We ran r2SCAN+rVV10 on FC6H4NH2 adsorbed on Cu (111), bare (0.88 nm² supercell) and found that its μ<sub>cell</sub>(after adsorption) − μ<sub>cell</sub>(before adsorption), positive for the positive end outward is 0.53 e Å, its adsorption-induced work function change is -1.07 eV, its zero-point energy (ZPE) contribution to the adsorption energy is 0.03 eV and its adsorption entropy from harmonic vibrational frequencies at 250 °C and 1 bar is -178 J/(mol K). When isopropoxodimethylaluminium adsorbed on amorphous Al2O3 with 7.2 OH per nm² (1.11 nm² cell) is calculated with r2SCAN+rVV10 (remark: includes a surface proton's move; one patch of a glass that a learned potential made; the slab has a lower form), the μ<sub>cell</sub>(after adsorption) − μ<sub>cell</sub>(before adsorption), positive for the positive end outward is 0.06 e Å, the zero-point energy (ZPE) contribution to the adsorption energy is 0.14 eV and the adsorption entropy from harmonic vibrational frequencies at 250 °C and 1 bar is -251 J/(mol K). When trimethylaluminium adsorbed on OH-terminated amorphous SiO<sub>2</sub> (4.1 OH nm⁻²) (1.45 nm² supercell) is calculated with r2SCAN+rVV10 (remark: one patch of a glass that a learned potential made; the slab has a lower form), the μ<sub>cell</sub>(after adsorption) − μ<sub>cell</sub>(before adsorption), positive for the positive end outward is -0.41 e Å, the zero-point energy (ZPE) contribution to the adsorption energy is 0.07 eV and the adsorption entropy from harmonic vibrational frequencies at 250 °C and 1 bar is -191 J/(mol K). When HfCl4 adsorbed on Si(100)-(2×1), with one H on each dimer atom (1.18 nm² cell) is calculated with r2SCAN+rVV10, the μ<sub>cell</sub>(after adsorption) − μ<sub>cell</sub>(before adsorption), positive for the positive end outward is -0.26 e Å, the zero-point energy (ZPE) contribution to the adsorption energy is 0.01 eV and the adsorption entropy from harmonic vibrational frequencies at 250 °C and 1 bar is -160 J/(mol K). When dimethylbis(methylcyclopentadienyl)hafnium adsorbed on β-Si<sub>3</sub>N<sub>4</sub>(0001) with 6.0 OH/nm² and 6.0 NH/nm² (1.50 nm² supercell) is calculated with r2SCAN+rVV10 (remark: the slab has a lower form), the μ<sub>cell</sub>(after adsorption) − μ<sub>cell</sub>(before adsorption), positive for the positive end outward is 0.50 e Å, the zero-point energy (ZPE) contribution to the adsorption energy is 0.03 eV and the adsorption entropy from harmonic vibrational frequencies at 250 °C and 1 bar is -193 J/(mol K). We ran r2SCAN+rVV10 on hexanethiol adsorbed on Mo (110), bare (1.12 nm² supercell) and found that its μ<sub>cell</sub>(after adsorption) − μ<sub>cell</sub>(before adsorption), positive for the positive end outward is 0.62 e Å, its adsorption-induced work function change is -1.02 eV, its zero-point energy (ZPE) contribution to the adsorption energy is -0.01 eV and its adsorption entropy from harmonic vibrational frequencies at 250 °C and 1 bar is -199 J/(mol K). When tris(dimethylamino)(methyl)silane adsorbed on bare W(110) (1.13 nm² cell) is calculated with r2SCAN+rVV10, the μ<sub>cell</sub>(after adsorption) − μ<sub>cell</sub>(before adsorption), positive for the positive end outward is 1.19 e Å, the adsorption-induced work function change is -1.92 eV, the zero-point energy (ZPE) contribution to the adsorption energy is 0.07 eV and the adsorption entropy from harmonic vibrational frequencies at 250 °C and 1 bar is -264 J/(mol K). When H2 adsorbed on a full inhibitor layer of butanethiol (bound by BuSH + OH* → C4H9S* + H2O; 3.1 per nm²) on OH-terminated amorphous Ta<sub>2</sub>O<sub>5</sub> (4.7 OH nm⁻²) (1.27 nm² supercell) is calculated with r2SCAN+rVV10 (remark: one patch of a glass that a learned potential made; the slab has a lower form), the μ<sub>cell</sub>(after adsorption) − μ<sub>cell</sub>(before adsorption), positive for the positive end outward is -0.01 e Å, the zero-point energy (ZPE) contribution to the adsorption energy is 0.08 eV and the adsorption entropy from harmonic vibrational frequencies at 250 °C and 1 bar is -87 J/(mol K). When trichloro(cyclopentadienyl)hafnium adsorbed on clean TiSi<sub>2</sub>(001) with the C54 structure (1.57 nm² supercell) is calculated with r2SCAN+rVV10 (remark: includes a rearrangement of the surface; the slab has a lower form), the μ<sub>cell</sub>(after adsorption) − μ<sub>cell</sub>(before adsorption), positive for the positive end outward is -0.02 e Å, the adsorption-induced work function change is -0.01 eV, the zero-point energy (ZPE) contribution to the adsorption energy is 0.05 eV and the adsorption entropy from harmonic vibrational frequencies at 250 °C and 1 bar is -220 J/(mol K). We ran r2SCAN+rVV10 on H2 adsorbed on Ru (0001), bare (1.01 nm² supercell) (remark: the adsorbed molecule has a nearly broken bond) and found that its μ<sub>cell</sub>(after adsorption) − μ<sub>cell</sub>(before adsorption), positive for the positive end outward is 0.10 e Å, its adsorption-induced work function change is -0.19 eV, its zero-point energy (ZPE) contribution to the adsorption energy is 0.07 eV and its adsorption entropy from harmonic vibrational frequencies at 250 °C and 1 bar is -109 J/(mol K). We ran r2SCAN+rVV10 on 1,2-ethanedithiol adsorbed on clean TiN(100) (1.16 nm² supercell) (remark: its electronic state is in doubt) and found that its μ<sub>cell</sub>(after adsorption) − μ<sub>cell</sub>(before adsorption), positive for the positive end outward is 0.44 e Å, its adsorption-induced work function change is -0.70 eV, its zero-point energy (ZPE) contribution to the adsorption energy is 0.04 eV and its adsorption entropy from harmonic vibrational frequencies at 250 °C and 1 bar is -175 J/(mol K).